Relaxed structures from a DFT study of Al on Zr's site next to N on O's site in ZrO2 (P21/c); on the O site with 3 Zr at a mean 2.09 Å

They can include metastable forms, forms that only their symmetry keeps from distorting, and reference structures, such as a clean host or a free molecule. Many lattices were held, and may come from another functional. Learned potentials proposed many of the starting structures, and made any amorphous part.

A supercell with the defect (1 Al, 1 N, 95 O and 47 Zr atoms, charge -1, net moment 1 μB), relaxed in HSE06:
144
Lattice="-4.2917 -10.4497 -5.2508 4.2917 -10.4497 5.2508 -11.1685 5.2249 5.2802" pbc="T T T"
Zr -3.394 -10.277 -3.758
O -4.947 -9.107 -2.763
O -4.484 -6.561 -2.488
O -4.522 -11.773 -2.427
O -2.597 -14.77 -1.833
O -2.615 -9.556 -1.836
O -7.77 -9.538 -1.83
O -2.586 -4.283 -1.849
Zr -6.07 -10.669 -1.499
Zr -6.044 -5.439 -1.507
Zr -3.815 -13.291 -1.087
Zr -8.962 -8.055 -1.082
Zr -3.801 -8.071 -1.109
O -2.104 -17.386 -0.778
O -7.272 -12.156 -0.765
O -2.105 -12.166 -0.78
O -12.398 -6.936 -0.764
O -7.252 -6.931 -0.77
O -2.106 -6.925 -0.789
O -0.228 -19.806 -0.211
O -5.38 -14.405 -0.109
O -0.215 -14.427 -0.123
O -10.512 -9.181 -0.111
O -5.374 -9.175 -0.12
O -0.234 -9.175 -0.134
O -10.533 -3.962 -0.107
O -0.228 -3.973 -0.126
O -5.373 -3.942 -0.112
O -10.068 -6.497 0.144
O -4.922 -6.484 0.143
O -4.942 -11.722 0.165
O -3.04 -13.972 0.799
O -8.19 -8.74 0.81
O -3.046 -8.736 0.793
O -13.378 -3.527 0.809
O -8.197 -3.511 0.808
O -3.025 -3.497 0.768
Zr -1.345 -18.091 1.1
Zr -6.504 -12.85 1.125
Zr -1.335 -12.838 1.106
Zr -11.644 -7.626 1.12
Zr -6.485 -7.605 1.121
Zr -1.337 -7.609 1.104
Zr -11.67 -2.391 1.11
Zr -6.485 -2.387 1.111
Zr -1.296 -2.343 1.111
Zr -4.237 -15.46 1.538
Zr 0.904 -15.455 1.524
Zr -9.395 -10.235 1.546
Zr -4.251 -10.225 1.54
Zr 0.907 -10.213 1.513
Zr -9.401 -5.003 1.546
Zr -4.228 -4.973 1.524
Zr 0.921 -4.993 1.52
Zr -4.248 0.226 1.533
O -2.545 -11.355 1.845
O -2.532 -6.116 1.84
O -7.692 -0.892 1.843
O -2.541 -0.891 1.841
O -2.527 -16.593 1.852
O -7.69 -11.353 1.861
O -12.797 -6.118 1.874
O -7.686 -6.12 1.855
O -5.803 -14.337 2.516
O -0.645 -14.329 2.504
O -10.952 -9.116 2.526
O -5.81 -9.105 2.516
O -0.659 -9.108 2.501
O -10.961 -3.875 2.519
O -5.805 -3.876 2.517
O -0.628 -3.888 2.52
O -5.808 1.353 2.508
O -0.213 -11.781 2.74
O -5.359 -17.012 2.764
O -10.513 -11.815 2.775
O -5.364 -11.797 2.782
O -10.487 -6.572 2.781
O -5.36 -6.562 2.782
O -0.205 -6.577 2.754
O -10.52 -1.325 2.773
O -5.363 -1.337 2.761
O -8.628 -14.764 3.42
O -3.471 -14.777 3.428
O -8.634 -9.561 3.447
O -3.478 -9.546 3.423
O 1.72 -9.508 3.368
O -8.631 -4.326 3.433
O -3.465 -4.306 3.414
O -8.636 0.921 3.423
Zr -6.926 -15.903 3.743
Zr -1.769 -10.67 3.73
Zr -12.076 -5.45 3.749
Zr -1.761 -5.448 3.732
Zr -6.946 -0.203 3.736
Zr -12.07 -10.688 3.753
Zr -6.936 -10.692 3.766
Zr -6.928 -5.451 3.752
Zr -12.065 -0.215 3.76
Zr 0.532 -13.245 4.147
Zr 0.504 -8.085 4.135
Zr -9.887 -13.355 4.18
Zr -4.675 -13.287 4.171
Zr -9.821 -8.061 4.177
Zr -4.688 -8.066 4.174
Zr -9.833 -2.826 4.165
Zr -4.683 -2.835 4.172
Zr -9.877 2.46 4.198
N 2.325 -11.995 4.404
O -8.139 -12.178 4.488
O -2.964 -12.16 4.476
O -8.109 -6.949 4.48
O -2.975 -6.928 4.473
O -8.124 -1.704 4.473
O -1.086 -9.181 5.126
O -6.248 -3.963 5.147
O -6.241 -9.19 5.153
O -10.948 -11.762 5.411
O -5.798 -11.73 5.404
O -0.618 -11.712 5.375
O -10.942 -6.5 5.4
O -5.794 -6.508 5.437
O -0.638 -6.488 5.387
O -10.941 -1.272 5.403
O -5.796 -1.271 5.397
O -10.728 3.75 5.64
O -3.9 -8.741 6.043
O 1.236 -8.737 6.038
O -9.082 -3.484 6.038
O -9 1.647 6.049
O -9.076 -8.711 6.085
O -3.924 -3.522 6.059
Zr -7.381 -7.571 6.426
Zr -2.201 -7.607 6.357
Zr -7.364 -2.392 6.373
Zr -5.112 -10.208 6.805
Zr -5.146 -5.015 6.828
O -8.557 -11.342 7.113
O -3.422 -6.142 7.117
O -8.522 -6.024 7.061
O -8.557 -0.919 7.129
O -6.672 -9.065 7.781
O -6.745 -3.9 7.772
O -6.317 -6.471 8.126
Al -7.88 -5.286 8.748
